Simulation summary

formula & space group & method & result \\
\hline
AgSb(PO4)2 & P-3, no. 147 & r2SCAN & gap slope with pressure -31.4 meV/GPa; theoretical gap slope with log volume 1.07 eV; theoretical least direct gap slope with log volume 1.07 eV; hydrostatic bulk modulus 33.9 GPa \\
PbNiIn2O6 & R3 & r2SCAN+U & nearest neighbours (Ni–O) 2.08 Å; nearest neighbours (In–O) 2.12 Å; nearest neighbours (Pb–O) 2.14 Å \\